Formula, Symmetry, Functional, Result
Mg2(PO4)(OH)·3H2O, P21/c, r²SCAN with spin–orbit coupling, r2SCAN gap with the coupling 5.87 eV
La2Au5Ge3, Ibam, DFT (r2SCAN), "electrons per atom (filled shells, Ge 4s) 1.5; band centre from the Fermi level (filled shells, Ge 4s) -8.84 eV; electrons per atom (filled shells, Ge 4p) 3.1; band centre from the Fermi level (filled shells, Ge 4p) -3.41 eV"
Ni4Pt3, I4/mmm, hybrid DFT (HSE06), computed band gap 0.00 eV
LaAuO, R-3m, r²SCAN shifted to the HSE06 gap, refractive index at long wavelengths 3.20; electronic permittivity 10.2; refractive index at 589 nm 3.78; birefringence at long wavelengths 0.067; birefringence at 589 nm 0.508; onset of direct absorption at 1 per μm 1.74 eV
T2-MgAl2C2, -, DFT (r2SCAN), computed band gap 2.12 eV
Mn2VAl, P4/mmm, DFT (r2SCAN), interband ε2 (3 eV) 20; interband ε2 (5 eV) 9.2
LaNiAl2, Cmcm, DFT (r2SCAN), reflectance (450 nm) 51 %; reflectance (550 nm) 53 %; reflectance (633 nm) 56 %; reflectance (650 nm) 56 %
CaNi2(PO4)2, R-3, r²SCAN+U, bulk over shear modulus 1.75; longitudinal sound speed 6.24 km/s; transverse sound speed 3.55 km/s; mean sound speed 3.95 km/s; Debye temperature 534 K; minimum lattice thermal conductivity 1.5 W/(m K)